Calculated properties

r2SCAN+rVV10 gives one Li atom on free-standing monolayer 1H-MoSe2 with O in place of one Se of the upper face (where it lands from above, in a periodic sheet of 81 atoms) (remark: the spin state depends on the k-mesh) an ε_HOMO relative to E_vac on the atom's side of -3.89 eV and a bottom empty electronic level, measured from the vacuum level on the side where the atom sits of -3.79 eV.
r2SCAN+rVV10 gives one Al atom on a perfect, vacancy-free 1T-ZrS₂ ML sheet (freestanding) (as-landed position, N_sheet = 48 with PBC) an ε_HOMO relative to E_vac on the atom's side of -5.10 eV and a bottom empty electronic level, measured from the vacuum level on the side where the atom sits of -5.03 eV.
HSE06+rVV10 on r2SCAN+rVV10 geometries gives Na adatom on free-standing 1H-MoS₂ monolayer with a MoS_3 vacancy cut from the upper face, one Mo removed with three of its S neighbours (adatom arriving from the upper side, at its relaxed position, 77-atom periodic layer) an ε_HOMO relative to E_vac on the atom's side of -5.43 eV and a bottom empty electronic level, measured from the vacuum level on the side where the atom sits of -4.46 eV.
r2SCAN+rVV10 predicts that one Pb atom on free-standing monolayer h-BN with a divacancy (where it lands, in a periodic sheet of 70 atoms) has an ε_HOMO relative to E_vac on the atom's side of -5.48 eV and a bottom empty electronic level, measured from the vacuum level on the side where the atom sits of -2.45 eV.
HSE06+rVV10 on r2SCAN+rVV10 geometries gives free-standing monolayer h-BN with a single B vacancy, at 4% biaxial tension (71 atoms per periodic cell of the layer) a highest occupied level relative to vacuum of -6.73 eV and a LUMO energy relative to the vacuum level of -4.40 eV.
HSE06+rVV10 on r2SCAN+rVV10 geometries gives free-standing monolayer 1T-PtSe2 with two Se vacancies, one in each face and as close as they can be (46 atoms per periodic cell of the layer) a highest occupied level relative to vacuum of -5.77 eV and a LUMO energy relative to the vacuum level of -4.76 eV.
r2SCAN+rVV10 gives single Y atom on freestanding pristine monolayer 1H-MoS₂ (as-landed position, N_sheet = 81 with PBC) an ε_HOMO relative to E_vac on the atom's side of -3.96 eV and a bottom empty electronic level, measured from the vacuum level on the side where the atom sits of -3.65 eV.
HSE06+rVV10 on r2SCAN+rVV10 geometries predicts that lone Li atom on a free-standing 1H-MoS₂ sheet, one layer thick, with Re substituting for one Mo (as-landed position, N_sheet = 81 with PBC) has an ε_HOMO relative to E_vac on the atom's side of -4.58 eV and a bottom empty electronic level, measured from the vacuum level on the side where the atom sits of -3.83 eV.
HSE06+rVV10 on r2SCAN+rVV10 geometries predicts that single Rh atom on S-deficient freestanding monolayer 1T-PtS₂, with a closest pair of S atoms removed from the top and bottom surfaces (as-landed position, N_sheet = 46 with PBC) has an ε_HOMO relative to E_vac on the atom's side of -6.19 eV and a bottom empty electronic level, measured from the vacuum level on the side where the atom sits of -4.80 eV.
r2SCAN+rVV10 predicts that single Sb atom on defective monolayer h-BN (divacancy, free-standing) (as-landed position, N_sheet = 70 with PBC) has an ε_HOMO relative to E_vac on the atom's side of -4.55 eV and a bottom empty electronic level, measured from the vacuum level on the side where the atom sits of -3.30 eV.
r2SCAN+rVV10 predicts that one Cs atom on free-standing monolayer 1H-MoSe2 with two Se vacancies, one in each face and as close as they can be (where it lands, in a periodic sheet of 79 atoms) has an ε_HOMO relative to E_vac on the atom's side of -4.15 eV and a bottom empty electronic level, measured from the vacuum level on the side where the atom sits of -3.56 eV.
r2SCAN+rVV10 gives one Bi atom on a perfect, vacancy-free 1T-SnS₂ ML sheet (freestanding) (as-landed position, N_sheet = 48 with PBC) (remark: the spin state depends on the k-mesh) an ε_HOMO relative to E_vac on the atom's side of -5.29 eV and a bottom empty electronic level, measured from the vacuum level on the side where the atom sits of -5.19 eV.
r2SCAN+rVV10 predicts that free-standing defect-free h-BN monolayer with one Ru adatom, at 2% biaxial tensile strain (as-landed position, N_sheet = 72 with PBC) has an ε_HOMO relative to E_vac on the atom's side of -4.20 eV and a bottom empty electronic level, measured from the vacuum level on the side where the atom sits of -2.76 eV.
HSE06+rVV10 on r2SCAN+rVV10 geometries gives one tantalum atom on free-standing monolayer 1H-MoSe₂ with a vacancy of one molybdenum and all its six selenium neighbours (as-landed position, N_sheet = 74 with PBC) an ε_HOMO relative to E_vac on the atom's side of -5.63 eV and a bottom empty electronic level, measured from the vacuum level on the side where the atom sits of -5.18 eV.
r2SCAN+rVV10 predicts that single Cu atom on S-deficient freestanding monolayer 1T-SnS₂, with a closest pair of S atoms removed from the top and bottom surfaces (as-landed position, N_sheet = 46 with PBC) has an ε_HOMO relative to E_vac on the atom's side of -5.83 eV and a bottom empty electronic level, measured from the vacuum level on the side where the atom sits of -5.41 eV.
r2SCAN+rVV10 gives single Li atom on freestanding pristine monolayer 1H-MoTe₂ (as-landed position, N_sheet = 63 with PBC) (remark: the spin state depends on the k-mesh) an ε_HOMO relative to E_vac on the atom's side of -3.64 eV and a bottom empty electronic level, measured from the vacuum level on the side where the atom sits of -3.49 eV.
HSE06+rVV10 on r2SCAN+rVV10 geometries gives one Co atom on free-standing monolayer h-BN with a single B vacancy, at 6% biaxial tension (where it lands, in a periodic sheet of 71 atoms) an ε_HOMO relative to E_vac on the atom's side of -6.75 eV and a bottom empty electronic level, measured from the vacuum level on the side where the atom sits of -3.65 eV.
r2SCAN+rVV10 predicts that one W atom on a perfect, vacancy-free 1T-PtS₂ ML sheet (freestanding) (as-landed position, N_sheet = 48 with PBC) has an ε_HOMO relative to E_vac on the atom's side of -5.45 eV and a bottom empty electronic level, measured from the vacuum level on the side where the atom sits of -5.01 eV.
HSE06+rVV10 on r2SCAN+rVV10 geometries predicts that single Sn atom on freestanding pristine monolayer 1H-WS₂ (as-landed position, N_sheet = 81 with PBC) has an ε_HOMO relative to E_vac on the atom's side of -4.77 eV and a bottom empty electronic level, measured from the vacuum level on the side where the atom sits of -3.78 eV.
HSE06+rVV10 on r2SCAN+rVV10 geometries gives one Sr atom on a perfect, vacancy-free 1T-ZrS₂ ML sheet (freestanding) (as-landed position, N_sheet = 48 with PBC) (remark: the spin state depends on the k-mesh) an ε_HOMO relative to E_vac on the atom's side of -3.96 eV and a bottom empty electronic level, measured from the vacuum level on the side where the atom sits of -3.69 eV.
r2SCAN+rVV10 predicts that one Fe atom on free-standing pristine monolayer 1T-PtSe2 (where it lands, in a periodic sheet of 48 atoms) (remark: the spin state depends on the k-mesh) has an ε_HOMO relative to E_vac on the atom's side of -4.63 eV and a bottom empty electronic level, measured from the vacuum level on the side where the atom sits of -4.37 eV.
r2SCAN+rVV10 gives one Ir atom on unsupported 1H-MoS₂ monolayer with three S columns removed around a single ring (as-landed position, N_sheet = 75 with PBC) an ε_HOMO relative to E_vac on the atom's side of -5.54 eV and a bottom empty electronic level, measured from the vacuum level on the side where the atom sits of -5.20 eV.
r2SCAN+rVV10 predicts that one Sn atom on a perfect, vacancy-free 1T-PtS₂ ML sheet (freestanding) (as-landed position, N_sheet = 48 with PBC) (remark: the spin state depends on the k-mesh) has an ε_HOMO relative to E_vac on the atom's side of -4.99 eV and a bottom empty electronic level, measured from the vacuum level on the side where the atom sits of -4.40 eV.
r2SCAN+rVV10 predicts that one Cs atom on free-standing pristine monolayer 1H-WS2 (where it lands, in a periodic sheet of 81 atoms) (remark: the spin state depends on the k-mesh) has an ε_HOMO relative to E_vac on the atom's side of -2.73 eV and a bottom empty electronic level, measured from the vacuum level on the side where the atom sits of -2.67 eV.
r2SCAN+rVV10 gives free-standing monolayer 1T-HfS2 with two S vacancies, one in each face and as close as they can be (46 atoms per periodic cell of the layer) (remark: the spin state depends on the k-mesh) a highest occupied level relative to vacuum of -5.05 eV and a LUMO energy relative to the vacuum level of -4.95 eV.
r2SCAN+rVV10 predicts that single Zn adatom on freestanding single-layer h-BN with an N-centred tetravacancy (central N and its three neighbours removed) (as-landed position, N_sheet = 68 with PBC) has an ε_HOMO relative to E_vac on the atom's side of -6.04 eV and a bottom empty electronic level, measured from the vacuum level on the side where the atom sits of -5.43 eV.
HSE06+rVV10 on r2SCAN+rVV10 geometries predicts that one Zn atom on a perfect, vacancy-free 1T-ZrS₂ ML sheet (freestanding) (as-landed position, N_sheet = 48 with PBC) (remark: the spin state depends on the k-mesh) has an ε_HOMO relative to E_vac on the atom's side of -5.06 eV and a bottom empty electronic level, measured from the vacuum level on the side where the atom sits of -4.81 eV.
r2SCAN+rVV10 gives an isolated W adatom on free-standing 1H-phase monolayer MoS₂ with one S vacancy in the top surface, strained biaxially by +6% (tensile) (adatom arriving from the upper side, at its relaxed position, 80-atom periodic layer) an ε_HOMO relative to E_vac on the atom's side of -5.65 eV and a bottom empty electronic level, measured from the vacuum level on the side where the atom sits of -5.29 eV.
r2SCAN+rVV10 predicts that lone palladium atom on a free-standing one-layer 1H-MoTe₂ membrane with one missing Te atom in the top face (adatom arriving from the upper side, at its relaxed position, 62-atom periodic layer) has an ε_HOMO relative to E_vac on the atom's side of -5.03 eV and a bottom empty electronic level, measured from the vacuum level on the side where the atom sits of -4.06 eV.
r2SCAN+rVV10 predicts that one Mo adatom on free-standing monolayer 1H-MoS₂ with two S vacancies, one per face at the closest possible separation, under 2% biaxial tensile strain (as-landed position, N_sheet = 79 with PBC) has an ε_HOMO relative to E_vac on the atom's side of -5.53 eV and a bottom empty electronic level, measured from the vacuum level on the side where the atom sits of -4.80 eV.
r2SCAN+rVV10 gives one Bi atom on free-standing monolayer h-BN with a single B vacancy (where it lands, in a periodic sheet of 71 atoms) an ε_HOMO relative to E_vac on the atom's side of -5.58 eV and a bottom empty electronic level, measured from the vacuum level on the side where the atom sits of -1.42 eV.
HSE06+rVV10 on r2SCAN+rVV10 geometries gives free-standing pristine monolayer GaS a highest occupied level relative to vacuum of -6.94 eV and a LUMO energy relative to the vacuum level of -3.62 eV.